crystal  theory  remark  result
1L-ZrSeS/1L-WSTe  HSE06 with r²SCAN's spin-orbit shift  unreliable, as it has next to no gap  calculated bandgap of WSTe 1.65 eV; calculated bandgap of ZrSeS 1.38 eV
PtSe2 on CdPSe3  HSE06 with r²SCAN's spin-orbit shift  -  calculated bandgap of CdPSe3 2.37 eV; calculated bandgap of PtSe2 1.74 eV